Computed values

MS2 predicts that the (010) facet of Ge2N2O [Cmc2_1] (11.7 Å thin film) (remark: doubtful: it includes the strain energy of another functional's geometry) has a surface energy γ of 1.59 J/m^2.
GGA-PBEsol gives the (100) facet of InGaTe5 [I-4] (11.9 Å thin film) a surface energy γ of 0.24 J/m^2.
MACE-MPA-0 (machine-learned potential) gives the (110) surface of CoCuAl [F-43m] (7.7 Å film) a surface energy γ of 0.56 J/m^2.
MACE-MPA-0+D3(BJ) (machine-learned potential) predicts that the (11-20) surface of YScInN3 [P3m1] (5.0 Å film) has a surface energy γ of 2.40 J/m^2.
PET-OMAD-S (machine-learned potential) predicts that the (100) facet of tetragonal WSi2 (8.1 Å thin film) has a surface energy γ of 2.81 J/m^2.
GGA-PBEsol gives the (110) facet of Nb2W3 [C2/m] (4.3 Å thin film) a surface energy γ of 3.31 J/m^2.
PET-OMAD-S (machine-learned potential) gives the (001) facet of NiB [Cmcm] (10.4 Å thin film) a surface energy γ of 2.65 J/m^2.
r²SCAN predicts that the (100) facet of CuSe2 [Pnnm] (10.1 Å thin film) (remark: doubtful: it includes the strain energy of another functional's geometry) has a surface energy γ of 0.49 J/m^2.
PET-OMAD-S (machine-learned potential) predicts that the (010) facet of Pt2GeSi [P2_1/m] (7.4 Å thin film) has a surface energy γ of 1.50 J/m^2.
PET-OMat-S (machine-learned potential) predicts that the (110) surface of TiTaRu2 [Fm-3m] (6.6 Å film) has a surface energy γ of 2.22 J/m^2.
PBEsol+D3(BJ) predicts that the (11-20) facet of Ga2AlSb3 [P3m1] (8.6 Å thin film) (remark: doubtful: it includes the strain energy of another functional's geometry) has a surface energy γ of 0.85 J/m^2.
GGA-PBEsol predicts that the (100) facet of LaSn2 [Cmmm] (9.1 Å thin film) has a surface energy γ of 0.86 J/m^2.
MACE-MPA-0 (machine-learned potential) predicts that the (001) facet of IrCo [C2/m] (4.3 Å thin film) has a surface energy γ of 2.68 J/m^2.
SevenNet-l3i5 (machine-learned potential) gives the (010) facet of Ti2CN [C2/m] (7.5 Å thin film) a surface energy γ of 2.92 J/m^2.
GGA-PBE predicts that the (001) surface of Cu [Fm-3m] (8.9 Å film) (remark: doubtful: it includes the strain energy of another functional's geometry) has a surface energy γ of 1.38 J/m^2. In the lab, Cu (Fm-3m) shows a mean surface energy of 1.72 J/m² (polycrystal).
GGA-PBE gives the (100) facet of ZnSnN2 [Pca2_1] (5.9 Å thin film) a surface energy γ of 1.02 J/m^2.
GGA-PBE gives the (11-20) facet of AgSnSe2 [R-3m] (8.1 Å thin film) a surface energy γ of 0.27 J/m^2.
SevenNet-0+D3(BJ) (machine-learned potential) gives the (110) facet of zinc-blende GaSb [F-43m] (6.4 Å thin film) a surface energy γ of 0.58 J/m^2.
SevenNet-0 (machine-learned potential) predicts that the (010) facet of Ba2LaTaO6 [C2/m] (6.0 Å thin film) has a surface energy γ of 0.81 J/m^2.
PET-MAD-S 1.6 (machine-learned potential) gives the (110) surface of chalcopyrite AgInSe2 [I-42d] (8.6 Å film) a surface energy γ of 0.34 J/m^2.
GGA-PBE predicts that the (11-20) facet of 15R-ZnS (7.7 Å thin film) has a surface energy γ of 0.39 J/m^2.
LAK predicts that the (001) facet of rutile HfO2 [P4_2/mnm] (4.8 Å thin film) (remark: doubtful: it includes the strain energy of another functional's geometry) has a surface energy γ of 2.59 J/m^2.
GGA-PBEsol predicts that the (110) surface of rock-salt LaSb [Fm-3m] (4.6 Å film) has a surface energy γ of 0.91 J/m^2.
RPBE predicts that the (010) facet of In2GaAsSb2 [Imm2] (6.7 Å thin film) has a surface energy γ of 0.38 J/m^2.